DFT (r2SCAN) run on Sr6Mg23 (Fm-3m) finished: incompressibility = 30 GPa
r²SCAN+rVV10 run on K2Dy4Cu4S9 (C2/m) finished: incompressibility = 65 GPa
DFT (r2SCAN) run on Ce2Ni5B4 (C2/m) finished: incompressibility = 144 GPa
DFT (PBEsol) run on MnNi4 (I4/m) finished: incompressibility = 209 GPa
DFT (PBEsol) run on VGe2 (P6222) finished: incompressibility = 150 GPa
r²SCAN+rVV10 run on HoInTe2 (R-3m) finished: incompressibility = 34 GPa
r²SCAN+D4 run on Bi4As2Se3 (P-3m1) finished: incompressibility = 39 GPa
DFT (r2SCAN) run on Fe4Co8GaSi3 (R-3m) finished: incompressibility = 228 GPa
DFT (r2SCAN) run on Cs4TlBi3 (Pmm2) finished: incompressibility = 11 GPa
DFT (r2SCAN) run on ZrV3C (Pnma) finished: incompressibility = 191 GPa
DFT (r2SCAN) run on MnPd8Te2 (C2/m) finished: incompressibility = 110 GPa
DFT (r2SCAN) run on Ta4NbGe3 (I4/mcm) finished: incompressibility = 207 GPa
DFT (r2SCAN) run on Hf4FeN2 (Cmcm) finished: incompressibility = 196 GPa
DFT (r2SCAN) run on ζ′-Ag2Ga finished: incompressibility = 97 GPa
r²SCAN+U run on Na4NpO5 (I4/m) finished: incompressibility = 56 GPa
r²SCAN+rVV10 run on vacancy-ordered double perovskite Cs2ZrCl6 finished: incompressibility = 16 GPa